Calculated properties

At the DD-RSH-CAM level, a F interstitial (F$_{\mathrm{i}}$) in zinc-blende CdTe (F$\bar{4}$3m, cubic) shows a nearest-neighbour F–Te distance, charge state +1 of 2.04 Å and a nearest-neighbour F–Cd distance, charge state -1 of 2.46 Å.